Formula; System; Functional; Result
two-atom system of uncharged Lu and Hg in free space; minimum-energy electronic state among those found; scalar-relativistic r2SCAN; energy of the next electron configuration found above the lowest (2.8 Å apart) 0.33 eV
two-atom system of uncharged Re and Tl in free space; minimum-energy electronic state among those found; scalar-relativistic r2SCAN; "energy of the next electron configuration found above the lowest (1.8 Å apart) 0.03 eV; energy of the next electron configuration found above the lowest (2 Å apart) 0.66 eV; energy of the next electron configuration found above the lowest (2.2 Å apart) 0.28 eV; energy of the next electron configuration found above the lowest (2.4 Å apart) 0.22 eV; energy of the next electron configuration found above the lowest (2.6 Å apart) 0.39 eV"